DFT results

## TiPt$_2$S$_2$Se$_4$ (Cm), two-dimensional (2D) nanosheet, 1L
PBE+D3(BJ) results
mean electron mass: 0.86 m_e

## Cr$_3$AlO$_4$Cl$_4$ (Amm2)
DFT-LDA results
mean electron mass: 1.41 m_e

## Al$_5$AsSb$_4$ (Cm)
GGA-PBEsol results
mean electron mass: 0.31 m_e

## In3Al2P5 (R3m)
GGA-PBE results
mean electron mass: 0.10 m_e